r²SCAN+rVV10 run on Rb2MnNp2Te6 (C2/m) finished: states at the Fermi level = 0.61 per eV per atom
r²SCAN run on InAuDy (No. 189) finished: plasma frequency = 3.35 eV, rms Fermi velocity = 5.54 ×10⁵ m/s, resistivity times mean free path = 25.6 ×10⁻¹⁶ Ω m², lowest plasma frequency = 1.70 eV, highest plasma frequency = 5.29 eV, resistivity times mean free path along best axis = 11.0 ×10⁻¹⁶ Ω m²